r²SCAN gives tetragonal Zr₄CrBi₂ (No. 140) a magnetisation of 0.001 T and a spin polarisation at Fermi level of 50 %.
r²SCAN predicts that Ir2CoSi (Cmcm) has a magnetisation of 0.52 T and a spin polarisation at Fermi level of -5 %.
r²SCAN predicts that tetragonal EuRh₂GeSi (No. 107) has a magnetisation of 0.92 T and a spin polarisation at Fermi level of 44 %.
r2SCAN+U predicts that orthorhombic BaCuV₂O₇ (No. 62) has a magnetisation of 0.075 T.